First-principles data

clean Cu(100), ordered monolayer of the phosphonic acid C18H39O3P (R-PO(OH)2 → RPO3H* + ½ H2, R = octadecyl), 5.26 molecules per nm², 2 per cell
functional: BEEF-vdW on rev-vdW-DF2 geometries
remark: this kind of calculation missed its lab check; such changes were mostly too negative; a proton has passed between the heads, so the equation gives their average form
change in work function after coating (Δφ): -0.70 eV

pristine m-HfO₂(001), ordered monolayer of the thiol C11H24OS (R-SH → RS* + H*, R = 11-hydroxyundecyl, H* on a surface anion), 3.79 molecules per nm², 1 per cell
functional: BEEF-vdW on rev-vdW-DF2 geometries
remark: this kind of calculation missed its lab check; such changes were mostly too negative
work function shift relative to the uncoated surface, from the vacuum potential step in the absence of band bending: -0.89 eV